Ta–InGaP2(001) interface
functional: r2SCAN with HSE06 band edges
remark: this method failed a lab check: a barrier's change between two contacts on one III–V crystal; this method failed a lab check: a barrier's change between two nitrides or other such compounds on Si or Ge
Schottky barrier height for electrons: 0.910 eV
Schottky barrier height for holes: 0.823 eV